HSE06 hybrid DFT predicts that rhenium incorporated on the silicon sublattice (Re<sub>Si</sub>) in alpha-quartz SiO<sub>2</sub> (charge +2, spin 1/2, about C2 symmetry, nucleus: Re with 4 O at 1.77 Å, part of the defect and with the most spin) (remark: transition-metal guests' couplings missed their lab check; the orbital term is left out, and may be large) has an anisotropic ¹⁸⁷Re hyperfine constant b (A∥ = a + 2b) of 190 MHz.
PBEsol on HSE06 geometries predicts that Re on C's site in C in Fd-3m (charge 0, spin 1/2, about D2d symmetry, nucleus: Re with 12 C at 1.85 to 2.60 Å, part of the defect and with the most spin) (remark: transition-metal guests' couplings missed their lab check; the orbital term is left out, and may be large) has an anisotropic ¹⁸⁷Re hyperfine constant b (A∥ = a + 2b) of 195 MHz.